First-principles data

crystal & case & method & remark & ¹⁷O QCC (C_Q) [MHz] \\
\hline
low-density a-InGaZnO4 model with ρ = 5.24 g·cm⁻³ & O atom (bonded to 1 In, 1 Ga and 1 Zn at 1.84 to 2.08 Å), quenched, defect-free, sample ID 6 & HSE06 on r2SCAN geometries & such values missed their lab check; a learned potential made the glass & 5.11 \\